Computed values

columbite-type tin dioxide by the Wannier-Mott model (on r2SCAN's masses and permittivity) (remark: by the Wannier-Mott model) → calculated exciton binding energy included in the optical gap 0.15 eV
Sn12Ge11TeO48 (space group P2/m) by the Wannier-Mott model (r2SCAN, capped by the Bethe-Salpeter equation) (remark: by the Wannier-Mott model) → calculated exciton binding energy included in the optical gap 0.33 eV